Computed values

crystal & space group & functional & result \\
\hline
La6CrSn2S14 & P1, No. 1 & r2SCAN & electron density of states mass 4.6 m_e; effective density of conduction states at 300 K 2.5e+20 per cm³; distance to the next conduction band of its spin 0.04 eV; hole density of states mass 12 m_e; effective density of valence states at 300 K 1.1e+21 per cm³; distance to the next valence band of its spin 1.06 eV \\
BaAu2SnSe3S & P1 & r2SCAN+rVV10 & electron density of states mass 0.40 m_e; effective density of conduction states at 300 K 6.4e+18 per cm³; distance to the next conduction band 1.24 eV; hole mass 0.53 m_e; hole density of states mass 0.68 m_e; effective density of valence states at 300 K 1.4e+19 per cm³ \\
RbPuBr6 & C2/m, No. 12 & r2SCAN+rVV10 & electron density of states mass 3.9 m_e; effective density of conduction states at 300 K 1.9e+20 per cm³; distance to the next conduction band of its spin 0.28 eV; hole mass 1.3 m_e; hole density of states mass 1.2 m_e; effective density of valence states at 300 K 3.1e+19 per cm³ \\
HgIr2O6 & C2/m, No. 12 & r2SCAN & electron density of states mass 6.7 m_e; effective density of conduction states at 300 K 4.4e+20 per cm³; distance to the next conduction band of its spin 0.00 eV; hole mass 0.96 m_e; hole density of states mass 1.2 m_e; effective density of valence states at 300 K 3.2e+19 per cm³ \\
Tl2MgTe2 & Ibam, No. 72 & r2SCAN+rVV10 & electron density of states mass 1.1 m_e; effective density of conduction states at 300 K 3.1e+19 per cm³; distance to the next conduction band 0.06 eV; hole mass 0.78 m_e; hole density of states mass 2.7 m_e; effective density of valence states at 300 K 1.1e+20 per cm³ \\
RaCuScS3 & Cmcm, No. 63 & r2SCAN & electron density of states mass 0.76 m_e; effective density of conduction states at 300 K 1.7e+19 per cm³; distance to the next conduction band 0.32 eV; hole mass 0.87 m_e; hole density of states mass 1.0 m_e; effective density of valence states at 300 K 2.7e+19 per cm³ \\
Dy4Si2O7S3 & I41/amd & r2SCAN & electron density of states mass 1.6 m_e; effective density of conduction states at 300 K 5.2e+19 per cm³; distance to the next conduction band 0.20 eV; hole mass 3.7 m_e; hole density of states mass 2.6 m_e; effective density of valence states at 300 K 1e+20 per cm³ \\
PbMnInBr5 & C2/c, No. 15 & r2SCAN+U+rVV10 & electron density of states mass 1.6 m_e; effective density of conduction states at 300 K 5.1e+19 per cm³; distance to the next conduction band of its spin 0.16 eV; hole mass 7.3 m_e; hole density of states mass 8.1 m_e; effective density of valence states at 300 K 5.8e+20 per cm³ \\